## alpha-aluminum oxide, cadmium substituting for aluminum, charge +1, spin 1, about C3 symmetry, nucleus: Cd with 6 O at 2.04 to 2.15 Å, part of the defect, 2.15 Å from the atom with the most spin
r2SCAN on HSE06 geometries results
remark: the isotropic part lacks core polarization
A_iso(¹¹¹Cd): 326 MHz
anisotropic ¹¹¹Cd hyperfine coupling constant b (A∥ = a + 2b): 3.99 MHz

## rutile tin dioxide, cadmium substituting for tin, charge -1, spin 1/2, about C2h symmetry, nucleus: Cd with 6 O at 2.15 to 2.23 Å, part of the defect, 2.15 Å from the atom with the most spin
HSE results
remark: the isotropic part lacks core polarization
A_iso(¹¹¹Cd): 437 MHz
anisotropic ¹¹¹Cd hyperfine coupling constant b (A∥ = a + 2b): -65.6 MHz